## tetragonal ZnNiRhHf (#119), Zr_Hf, on 1 of 8 sublattice sites
PBEsol results
substitutional energy: 0.12 eV

## Au7Ag3 (P-1), neutral Ag-on-Au antisite (site 1 of 4), 30-atom cell
PBEsol results
electronic DOS in a window of about ±0.4 eV centered on the Fermi energy: 0.259 states/eV per atom

## monoclinic Rb4TeSSe4 (#8)
HSE06 results
cell volume per atom: 35.9 Å3/atom

## Sr2Cu4GeP3 (P-4m2), As substituting for P (4-fold site), 1 in 12
PET-OMat-S (machine-learned potential) results
substitutional energy: -0.06 eV

## Ti3TaRu3Co (P4mm), neutral Ti vacancy (site 1 of 3), 32-atom cell
PBEsol results
electronic DOS in a window of about ±0.4 eV centered on the Fermi energy: 0.610 states/eV per atom
spin polarization around the Fermi energy: 12.42 %
net μ_spin per cell: 3.293 Bohr magnetons
maximum spin magnetic moment on a single atom: 0.768 Bohr magnetons

## tetragonal GaIn2P2As (#119), (100)-oriented surface, film 8.2 angstroms in thickness
HSE06 results
theoretical minimum vertical band gap: 1.721 eV

## hexagonal Bi2TiZr6 (#189), Hf_Zr (14-fold site), x_Hf = 16.7%
TM results
electronic DOS in a window of about ±0.4 eV centered on the Fermi energy: 0.774 states/eV per atom

## orthorhombic Sn4Co (#68), (010)-oriented surface, film 11.5 angstroms in thickness
PET-OMat-S (machine-learned potential) results
surface formation energy: 0.44 J m-2